DFT results

According to LAK, Ge2PbSi in R3m (under uniaxial strain of -3% in the [1-100] direction) has a density of states within about 0.2 eV of the Fermi level of 0.111 states/eV per atom.
At the WC level, MnNbTaV3 in R3m shows a density of states within about 0.2 eV of the Fermi level of 0.502 states/eV per atom.